| formula | symmetry | case | theory | result |
|---|---|---|---|---|
| Mg5Pt6Ni | Immm, no. 71 | neutral Ni_Mg center (site 1 of 3), 36-atom cell | PBEsol | density of states within about 0.4 eV of the Fermi level 0.634 states/eV per atom; spin polarisation near the Fermi level -8.86 %; net spin moment of the cell 0.679 μB; largest spin moment on one atom 0.345 μB |
| Hf3Ti7Ga3Sb3 | P-62m, no. 189 | As_Sb center, 1 in 6 | r²SCAN | substitution energy -1.13 eV |